{"compound": "tetragonal VW₄Pb", "space_group": "#129", "method": "r2SCAN meta-GGA", "magnetic moment [Bohr magnetons per atom]": 0.00}
{"compound": "monoclinic CuMn₁₅Se₁₅Br", "space_group": "#8", "method": "HSE06 hybrid DFT", "magnetic moment [Bohr magnetons per atom]": 0.16}
{"compound": "rhombohedral Dy₂O₃", "space_group": "#167", "method": "r2SCAN meta-GGA", "remark": "4f moments left out", "magnetic moment [Bohr magnetons per atom]": 0.00}
{"compound": "rhombohedral YCu₈", "space_group": "#166", "method": "r2SCAN meta-GGA", "magnetic moment [Bohr magnetons per atom]": 0.00}
{"compound": "orthorhombic Zr₁₂Sn₂TaMoO₃₂", "space_group": "#42", "method": "r2SCAN meta-GGA", "remark": "the magnetic order is undecided", "magnetic moment [Bohr magnetons per atom]": 0.06}
{"compound": "monoclinic Sc₁₆W₇O₄₆", "space_group": "#12", "method": "r²SCAN+U", "remark": "the magnetic order is undecided", "magnetic moment [Bohr magnetons per atom]": 0.03}
{"compound": "orthorhombic SmRu₂Si₂", "space_group": "#62", "method": "r2SCAN meta-GGA", "remark": "4f moments left out", "magnetic moment [Bohr magnetons per atom]": 0.00}
{"compound": "tetragonal V₄CoNi₃Cu₄", "space_group": "#99", "method": "r2SCAN meta-GGA", "magnetic moment [Bohr magnetons per atom]": 0.00}